First-principles data

tetragonal V<sub>5</sub>ZnGa<sub>4</sub> in P4/mmm | r2SCAN | theoretical band gap 0.0 eV
Sn2P2Se6 in Pc | strained cells' stresses (r2SCAN+rVV10) | longitudinal modulus, as AMSET was given it 40 GPa
cubic Ba<sub>3</sub>Nb<sub>4</sub>O<sub>12</sub> in Im-3m, temperature: 300 | Boltzmann equation in PET-OMat, on a structure that the potential relaxed and DFT didn't | mean width of the phonons, as a share of their frequency, at 300 K by the Boltzmann equation in a learned potential 1.95 % | share of the lattice thermal conductivity that is tunnelling between modes at 300 K by the Boltzmann equation in a learned potential 9.19 % | share of the heat-carrying phonons' scattering that is by four-phonon collisions at 300 K by the Boltzmann equation in a learned potential 6.2 % | free path beyond which half of the heat is carried at 300 K by the Boltzmann equation in a learned potential 29.1 nm
triclinic K<sub>4</sub>Bi<sub>2</sub>O<sub>5</sub> in P-1 | r2SCAN | formation energy -1.5 eV per atom
Nb<sub>2</sub>SnC MAX phase | the Boltzmann equation for a metal (on r2SCAN's electron-phonon coupling, with PBEsol's spin-orbit correction) | mean free path of electrons at 300 K in r2SCAN, with any correction for spin-orbit coupling 6.8 nm | phonon-limited resistivity at 300 K in r2SCAN, with any correction for spin-orbit coupling 18.06 μΩ cm | resistivity at 300 K of a square wire 8 nm wide in r2SCAN, with any correction for spin-orbit coupling 23.7 μΩ cm | Drude lifetime of the electrons at 300 K in r2SCAN, with any correction for spin-orbit coupling 9.2 fs | ratio of the highest to the lowest resistivity by direction 2.24 | phonon-limited resistivity at 300 K along the best direction 14.73 μΩ cm
MgHgTe2 in R3m | Boltzmann equation in r2SCAN | share of the lattice thermal conductivity that is tunnelling between modes at 300 K by the Boltzmann equation in r2SCAN 4.00 % | ratio of the best direction's lattice thermal conductivity to the worst's at 300 K by the Boltzmann equation in r2SCAN 1.53 | lattice thermal conductivity in its worst direction at 300 K by the Boltzmann equation in r2SCAN 1.33 W/(m K) | mean width of the phonons, as a share of their frequency, at 300 K by the Boltzmann equation in r2SCAN 5.40 % | mean lattice thermal conductivity in r2SCAN at 300 K 1.8 W/(m K)
hexagonal LiMgIn(11-24) in P6<sub>3</sub>/mmc | r2SCAN | work function 3.6 eV
tetragonal AgHgCdAlS<sub>4</sub> in I-4, carriers: electrons | a model fitted to full electron-phonon transport (PBEsol, on bands fitted to HSE06's) | best power factor with electrons, as a mean over directions, by a model fitted to full matrix elements 3.9 μW/(cm K²)